Calculations on tetragonal SnPtS₄ [I4₁md] with PET-MAD-S 1.6 (machine-learned potential) yield a formation enthalpy of -0.20 eV per atom.
Calculations on tetragonal ordered Mg₀.₅Hg₀.₅PbAs₂ [I4̄] with MACE-MPA-0+D3(BJ) (machine-learned potential) yield a formation enthalpy of 0.09 eV per atom.
Calculations on MnCr6Al6 [Immm] with PBEsol (remark: doubtful) yield a formation enthalpy of 0.09 eV per atom.
With PBEsol, we obtain for tetragonal La₂In₂Ge₂O [I4/mmm] a formation enthalpy of -0.86 eV per atom.
With PET-OMat-S (machine-learned potential), we obtain for 1T-HfSe2 [P-3m1] (remark: doubtful: it includes the strain energy of another functional's geometry) a formation enthalpy of -1.33 eV per atom.
With r2SCAN+D3(BJ), we obtain for orthorhombic potassium monouranate [Cmmm] a formation enthalpy of -2.79 eV per atom. In experiments on K2UO4 (I4/mmm), the formation enthalpy is -451.39 kcal/mol (298 K, solution-reaction calorimetry).
With PBEsol, we obtain for orthorhombic In₂BiSbO₈ [Immm] a formation enthalpy of -1.41 eV per atom.
With PET-MAD-S 1.6 (machine-learned potential), we obtain for monoclinic AgCd₂GaTe₄ [Pm] a formation enthalpy of -0.41 eV per atom.
Calculations on trigonal SrNa₂S₂ [P3̄m1] with RPA@r2SCAN yield a formation enthalpy of -1.83 eV per atom.
With HSE06, we obtain for anti-Ruddlesden–Popper Ca₄As₂O [I4/mmm] (remark: doubtful: it includes the strain energy of another functional's geometry) a formation enthalpy of -1.83 eV per atom.
With r²SCAN, we obtain for tetragonal MnMgGe [I4mm] a formation enthalpy of 0.03 eV per atom.
Calculations on tetragonal PoCl₂ [P4/mmm] (Pmmm initial structure) with r²SCAN yield a formation enthalpy of -0.29 eV per atom.